LAK on r2SCAN geometries predicts that an O atom (bonded to 2 In and 1 Zn; to 3 In and 1 Zn without the defect; 2.29 Å from the defect) at an O vacancy (charge +2; the missing O was bonded to 2 In and 1 Zn; nearest metals Zn at 2.0 Å, In at 2.4 Å, In at 2.5 Å, In at 3.4 Å and In at 3.5 Å) in amorphous In-Ga-Zn-O (In:Ga:Zn = 5:1:3) (remark: such values missed their lab check; a learned potential made the glass) has a ¹⁷O C_Q of -3.70 MHz.
RPBE on rescaled r2SCAN geometries gives an excess oxygen atom in a-Ti$_{37}$Al$_{27}$C$_{36}$ (in one cell, at the most stable site, with nearby atoms Ti 1.96, Ti 1.98, Ti 2.01, Ti 2.04 Å away, without zero-point energy) (remark: not checked against measurements; the glass itself settled at a site, which makes this unsure; a site's energy may be too low, if the glass itself settled; a most stable site has a host atom moved to another place, and a lower one may have been missed; a learned potential made the glass) an incorporation energy per atom at the most stable site (triplet O$_{2}$ gas reference) of -3.93 eV.
hybrid DFT (HSE06) predicts that Al on the Zr site in ordered Hf$_{0.5}$Zr$_{0.5}$O$_{2}$ (#65) (remark: the host's gap may be too narrow; not checked against measurements) has a (+/−) defect level above the top of the valence band of 0.73 eV and a (+/−) defect level below the bottom of the conduction band of 4.59 eV.
RPBE on r2SCAN geometries predicts that Ni solute in titanium trialuminide (#139) (rich limits set by the pure elements or spontaneous vacancies, ignoring other compounds) (remark: the same calculation in r2SCAN missed its lab check; this route is in doubt) has an activation energy for Al-vacancy-mediated diffusion at equilibrium under Ti-rich conditions, referenced to the most stable site of 2.76 eV and an activation energy for Al-vacancy-mediated diffusion at equilibrium under Al-rich conditions, referenced to the most stable site of 4.09 eV.
harmonic transition-state theory on RPBE//rev-vdW-DF2 predicts that the reaction COH* → CO* + H* on Mo/N-terminated β-Mo2N(001) has a log10 of the forward rate coefficient in s⁻¹ at 200 °C of 5.2, a log10 of the forward rate coefficient in s⁻¹ at 300 °C of 6.6, a log10 of the forward rate coefficient in s⁻¹ at 400 °C of 7.7 and a log10 k$_{b}$ (s⁻¹ per site, unit coverages) at 300 °C of -1.3.
DFT (r2SCAN) predicts that the (111) coherent twin boundary in silicon (#227) (with 2×10²⁰ free electrons per cm³) (remark: not checked against measurements) has a planar fault energy of 21.7 mJ/m².
B2GP-PLYP-D3(BJ)//ωB97X-D3(BJ) gives the gas-phase dissociative electron attachment e⁻ + Ir(allyl)2 → Ir(allyl) + allyl⁻ (remark: not checked against measurements) a thermodynamic threshold (T = 0 K) of 3.12 eV.
optB86b-vdW on r2SCAN geometries gives Ir diffusion by exchange with a vacancy in rhodium (#225) (on Rh's site, paired with a vacancy of Rh) (remark: not checked against measurements) an E$_{m}$ (3D) of 2.27 eV, a highest saddle-point energy for solute jumps, relative to the most stable solute–vacancy pair of 2.27 eV and a vacancy–solute binding energy, positive for attraction of 0.03 eV.
hybrid DFT (HSE06) gives substrate-free 1L 1T-ZrS$_{2}$ containing an intralayer H interstitial (remark: the same atoms are lower as another defect; such values missed their lab check) a (+/−) defect level above the top of the valence band of 1.35 eV, a (+/−) defect level below the bottom of the conduction band of 0.71 eV and a (+1/-1) charge transition level relative to the vacuum level of -5.76 eV.
DFT (PBEsol) predicts that a perfect crystal of CsCl-type NiAl (pulled normal to (111) at 0 K with the lateral lattice held and no shear, in its smallest cell, which allows no slip, tension positive) has a normal stress at 30% strain of 27.6 GPa and a normal stress at 33% strain of 27.3 GPa.
DFT (r2SCAN) predicts that Al on Ga's site next to a vacancy of O in InGaZnO4 (P2/m) (Ga and Zn ordered in rows, charge +2, C1 symmetry, local vibrational mode: the highest of 4, mainly a stretch of O-Al) (remark: its lab check passed, but had no case like this; the structure may be metastable in r2SCAN) has a Δω$_{harm}$ (¹⁶O → ¹⁸O at an O site 1.73 Å from the defect Al) of -24.3 cm^-1.
DFT (PBEsol) predicts that wurtzite AlN with Ca on 4.17% of the cation sites and Zr on 4.17% of the cation sites (stress-free, one quasi-random Al44Ca2Zr2N48 cell, uniform polarization reversal through the layered hexagonal structure) (remark: not checked against measurements) has a switching barrier E$_{b}$ of 167.8 meV per formula unit, a ΔE(reversed − initial), same dopant site occupancy of 6.3 meV per formula unit and a c-axis spontaneous polarization, half the polarization change on switching of 127.1 μC/cm².